{"formula": "amorphous SiO₂ surface with Si-CH₃ species at an areal density of 4.1 nm⁻²", "case": "C atom (in C11H20O2; bonded to O and 2 C, and to C of the surface) of reacted 2,2,6,6-tetramethyl-3,5-heptanedione (enol) (turned into C12H23O2 (with CH3 from the slab, on Si)), coverage 0.34 per nm²", "xc": "r2SCAN ΔSCF on r2SCAN+rVV10 geometries", "remark": "not checked against measurements; one small patch, and a learned potential made the glass; other products may be lower", "core-level C 1s binding-energy shift (relative to C bonded to O and 2 C in gaseous Hthd, 1.25, 1.43 and 1.53 Å from its heavy neighbours) [eV]": -0.75, "initial-state part of the C 1s shift (relative to C bonded to O and 2 C in gaseous Hthd, 1.25, 1.43 and 1.53 Å from its heavy neighbours) [eV]": -0.12, "final-state (screening) part of the C 1s shift (relative to C bonded to O and 2 C in gaseous Hthd, 1.25, 1.43 and 1.53 Å from its heavy neighbours) [eV]": -0.63}